DFT results

compound  case  theory  remark  average transverse effective charge Z*T of Ge [e]  average transverse effective charge Z*T of Hf [e]  average transverse effective charge Z*T of Zr [e]  average transverse effective charge Z*T of O [e]
Ge-substituted Hf0.5Zr0.5O2 (monoclinic, P21/c) with a Ge cation fraction of 6.25%  lattice-matched to the polar phase's (111) plane under 0% biaxial strain, own minimum-energy orientation, cation disorder from a single Hf15Zr15Ge2O64 SQS  r2SCAN+rVV10  the monoclinic phase is strongly distorted  4.43  5.21  5.31  -2.60